DFT results

B4C (space group Cmc21) by derived from diffusion Monte Carlo on cohesion (with LDA's fixed nodes) and from the RPA on formation and cohesion (on r²SCAN's orbitals) => amount by which the random phase approximation underestimates the cohesive energy 0.43 eV/atom
hematite (Fe2O3) by UppASD on a fit to orders in HSE06 => Néel temperature used in the spin-dynamics simulation 1068 K, maximum magnon frequency ν_max (T = 300 K) 23.8 THz, linewidth of the highest-frequency magnons at 300 K 1.2 THz
Ge2Te (space group R-3m, #166) by r²SCAN+rVV10 => density 5.81 g/cc, formation energy with respect to competing phases 93 meV atom⁻¹, cohesive energy 3.49 eV/atom, DOS at the Fermi level 0.26 per eV per atom
AlMoNbO7 (space group C2/m, #12) by r²SCAN+rVV10 => total magnetic moment per atom 0.00 Bohr magnetons per atom